At the PBEsol on r²SCAN+rVV10 geometries level, rutile-structured TiO₂ with Ti-site Hf substitution (1 in 8 f.u.) ((110) film coherently strained to MoO₂, space group Cm, axes of the ideal rutile cell with a ≤ b) (remark: not checked against measurements; for one orientation of the dopants) shows an average a-axis dynamical effective charge of oxygen of -2.70 e, an average Born dynamical charge of O along b of -2.70 e and an average c-axis Born charge of oxygen of -3.57 e.
According to PBEsol on r²SCAN+rVV10 geometries, rutile-type TiO₂ with 1 Sr on the Ti sublattice and 2 F on the O sublattice per 8-formula-unit cell (lowest-energy configuration found, zero stress, space group Imm2, ideal rutile axes a ≤ b) (remark: not checked against measurements) has an average a-axis dynamical effective charge of oxygen of -2.69 e, an average Born dynamical charge of O along b of -2.69 e, an average c-axis Born charge of oxygen of -2.88 e, an average a-axis dynamical effective charge of fluorine of -1.23 e, an average Born dynamical charge of F along b of -1.23 e and an average c-axis Born charge of fluorine of -2.17 e.
According to PBEsol on r²SCAN+rVV10 geometries, the perovskite polymorph of RbTaO₃ (stress-free, space group Amm2, pseudocubic axes a ≤ b ≤ c) (remark: not checked against measurements; one mode may be slightly unstable) has an average a-axis dynamical effective charge of oxygen of -3.31 e, an average Born dynamical charge of O along b of -3.18 e and an average c-axis Born charge of oxygen of -3.14 e.
At the PBEsol on r²SCAN+rVV10 geometries level, Sc/Ta co-substituted rutile TiO₂ (4 Sc and 4 Ta per 8 f.u., each replacing one Ti) (zero-stress geometry in P-421m, lowest-energy atomic arrangement found, directions of the perfect rutile cell, taking a ≤ b) (remark: not checked against measurements) shows an average a-axis dynamical effective charge of oxygen of -2.80 e, an average Born dynamical charge of O along b of -2.80 e and an average c-axis Born charge of oxygen of -3.09 e.